Calculated properties

Within DFT (r2SCAN), orthorhombic AlB4N5 (Imm2) ((001) biaxial strain, ε = +1%) is found to have an a-axis lattice constant of 2.684 Å, a cell parameter along the b axis of 13.53 Å, a unit cell dimension c of 3.747 Å, a crystal density of 3.423 g/cc, an average nearest-neighbor distance ⟨d_NN⟩ of 1.599 Å and a shortest B–neighbor distance in the first coordination shell of 1.548 Å. NaHS (I4/m) was studied in DFT (r2SCAN), where its a-axis lattice constant equals 7.305 Å, its unit cell dimension c equals 7.824 Å, its crystal density equals 1.784 g/cc, its average nearest-neighbor distance ⟨d_NN⟩ equals 1.863 Å, its shortest H–neighbor distance in the first coordination shell equals 1.353 Å and its maximum first-shell bond length around hydrogen equals 1.353 Å. Measurements on NaHS (R-3m) find a density of 1.79 g/cm³ (given as specific gravity). tetragonal Ta4CoSi (I422) (under uniaxial strain of +1.6% in the [110] direction) was studied in DFT (r2SCAN), where its a-axis lattice constant equals 6.192 Å, its unit cell dimension c equals 4.950 Å, its crystal density equals 14.19 g/cc, its average nearest-neighbor distance ⟨d_NN⟩ equals 2.581 Å, its shortest Co–neighbor distance in the first coordination shell equals 2.475 Å and its maximum first-shell bond length around cobalt equals 2.649 Å. Within DFT (r2SCAN), tetragonal Na2BeGeSe4 (I-4) is found to have an a-axis lattice constant of 6.563 Å, a unit cell dimension c of 8.982 Å, a crystal density of 3.807 g/cc, an average nearest-neighbor distance ⟨d_NN⟩ of 2.421 Å and an average distance from Se to its 2 nearest neighbors of 2.303 Å. Within hybrid DFT (HSE06), monoclinic Cd2HfO4 (C2/m) is found to have an a-axis lattice constant of 11.40 Å, a cell parameter along the b axis of 3.309 Å, a unit cell dimension c of 5.696 Å, a crystal density of 7.857 g/cc, an average nearest-neighbor distance ⟨d_NN⟩ of 2.095 Å and a lattice parameter β (conventional cell) of 113.1 °. Within DFT (r2SCAN), monoclinic ordered FeAl1.5Ga0.5 (C2) ((001) biaxial strain, ε = +1%) is found to have an a-axis lattice constant of 4.629 Å, a cell parameter along the b axis of 7.812 Å, a unit cell dimension c of 4.812 Å, a crystal density of 5.696 g/cc, an average nearest-neighbor distance ⟨d_NN⟩ of 2.480 Å and a shortest Ga–neighbor distance in the first coordination shell of 2.491 Å. tetragonal YZnPO (P4/nmm) was studied in DFT (r2SCAN), where its a-axis lattice constant equals 3.882 Å, its unit cell dimension c equals 8.669 Å, its crystal density equals 5.115 g/cc and its average nearest-neighbor distance ⟨d_NN⟩ equals 2.344 Å. Within DFT (r2SCAN), tetragonal ordered Mg0.4Zn0.6Se (I-4m2) is found to have an a-axis lattice constant of 4.078 Å, a unit cell dimension c of 29.01 Å, a crystal density of 4.403 g/cc and an average nearest-neighbor distance ⟨d_NN⟩ of 2.485 Å. Within DFT (r2SCAN), monoclinic CdMgZnSSe2 (Cc) is found to have an a-axis lattice constant of 7.140 Å, a cell parameter along the b axis of 12.33 Å, a unit cell dimension c of 7.129 Å, a crystal density of 4.399 g/cc, an average nearest-neighbor distance ⟨d_NN⟩ of 2.432 Å and a lattice parameter β (conventional cell) of 109.3 °. Within DFT (r2SCAN), In6WO12 (R-3) is found to have an a-axis lattice constant of 9.518 Å, a unit cell dimension c of 8.950 Å, a crystal density of 7.554 g/cc and an average nearest-neighbor distance ⟨d_NN⟩ of 2.020 Å. In experiments on it, a = 9.494, c = 8.952 Å. monoclinic MgCd2ZnSO3 (Pm) (under uniaxial strain of +1.6% in the [010] direction) was studied in hybrid DFT (HSE06), where its a-axis lattice constant equals 5.619 Å, its cell parameter along the b axis equals 3.650 Å, its unit cell dimension c equals 6.201 Å, its crystal density equals 5.153 g/cc, its average nearest-neighbor distance ⟨d_NN⟩ equals 2.081 Å and its shortest Mg–neighbor distance in the first coordination shell equals 1.989 Å. Within DFT (r2SCAN), monoclinic MgZn2Al3 (P2/m) is found to have an a-axis lattice constant of 4.013 Å, a cell parameter along the b axis of 4.043 Å, a unit cell dimension c of 6.359 Å, a crystal density of 3.994 g/cc, an average nearest-neighbor distance ⟨d_NN⟩ of 2.803 Å and an average distance from Mg to its 12 nearest neighbors of 2.868 Å. monoclinic InSbS3 (C2/m) ((100) biaxial strain, ε = -1%) was studied in r²SCAN+D3(BJ), where its a-axis lattice constant equals 19.09 Å, its cell parameter along the b axis equals 3.944 Å, its unit cell dimension c equals 6.399 Å, its crystal density equals 4.598 g/cc, its average nearest-neighbor distance ⟨d_NN⟩ equals 2.523 Å and its shortest In–neighbor distance in the first coordination shell equals 2.530 Å. rhombohedral ordered In0.5Al0.5N (R3m) ((10-10) biaxial strain, ε = +1.5%) was studied in DFT (r2SCAN), where its a-axis lattice constant equals 3.287 Å, its unit cell dimension c equals 16.67 Å, its crystal density equals 5.354 g/cc, its average nearest-neighbor distance ⟨d_NN⟩ equals 1.959 Å, its shortest In–neighbor distance in the first coordination shell equals 2.114 Å and its maximum first-shell bond length around indium equals 2.206 Å. Within DFT (r2SCAN), rutile-type IrO2 ((110) biaxial strain, ε = -1.2%) is found to have an a-axis lattice constant of 4.476 Å, a unit cell dimension c of 3.124 Å, a crystal density of 11.90 g/cc, an average nearest-neighbor distance ⟨d_NN⟩ of 1.948 Å, a shortest Ir–neighbor distance in the first coordination shell of 1.932 Å and a maximum first-shell bond length around iridium of 1.988 Å. Measurements on unstrained IrO2 (C4 (rutile) type, P42/mnm) find a = 4.5, c = 3.15 Å. Measurements on unstrained IrO2 (tetragonal, P42/mnm) find a density of 11.7 g/cm³ (298 K). rhombohedral CrSbF6 (R-3) was studied in DFT (r2SCAN) (remark: doubtful: two programs disagree under PBEsol), where its a-axis lattice constant equals 5.268 Å and its unit cell dimension c equals 14.39 Å.